(0 0 1)-oriented TiMoN2O2 surface in C2/m, 12.6 Å film by optB88-vdW (remark: doubtful: it includes the strain energy of another functional's geometry) -> surface energy per unit area 0.83 J m-2
(11-20)-oriented MgGeN2 surface in P3m1, 9.7 Å film by r²SCAN+D3(BJ) -> surface energy per unit area 1.43 J m-2
(0 0 1)-oriented MnS2 surface in Pa-3, 11.0 Å film by MACE-MPA-0 (machine-learned potential) -> surface energy per unit area 0.77 J m-2
(11-20)-oriented TiS surface in P-6m2, 8.2 Å film by DFT (PBE) -> surface energy per unit area 1.63 J m-2
MoNbAs2 in P-3m1, (10-10) surface, 11.5 Å film by RPBE (remark: doubtful: it includes the strain energy of another functional's geometry) -> surface energy per unit area 1.17 J m-2
HfZr2N3 in P21/m, (100) surface, 16.8 Å film by MACE-MPA-0 (machine-learned potential) -> surface energy per unit area 2.34 J m-2
(1 0 0)-oriented MnP-type PdSi surface in Pnma, 16.6 Å film by DFT (PBEsol) -> surface energy per unit area 1.82 J m-2
(11-20)-oriented Cd2PCl surface in P3m1, 6.4 Å film by DFT (PBE) -> surface energy per unit area 0.26 J m-2
PdNiAg2 in Pmmm, (110) surface, 4.6 Å film by EAM (force field) -> surface energy per unit area 1.15 J m-2
(0 1 0)-oriented Hg2Zn3S4Se surface in Imm2, 4.0 Å film by DFT (PBEsol) -> surface energy per unit area 0.29 J m-2
(0 1 0)-oriented CuSc surface in Cmcm, 4.9 Å film by PET-OMAD-S (machine-learned potential) -> surface energy per unit area 1.09 J m-2
CoPd in R-3m, (11-20) surface, 9.4 Å film by optB86b-vdW (remark: doubtful: it includes the strain energy of another functional's geometry) -> surface energy per unit area 2.06 J m-2